Computed values

[HSE06] C10H4N2S2 (P-1, triclinic): calculated direct gap Eg^dir = 2.77 eV, calculated Eg^SOC = 2.37 eV
[HSE06] KBiCu2F8 (I422, tetragonal): calculated direct gap Eg^dir = 4.98 eV, calculated Eg^SOC = 4.70 eV
[r2SCAN+rVV10] Na3MnTi2Te6 (C2/m, monoclinic): calculated direct gap Eg^dir = 0.18 eV, calculated Eg^SOC = 0.00 eV
[HSE06] Bi2GaAlO6 (P2_1/c, monoclinic): calculated direct gap Eg^dir = 4.00 eV, calculated Eg^SOC = 3.10 eV, calculated lowest direct bandgap including spin-orbit interaction = 3.37 eV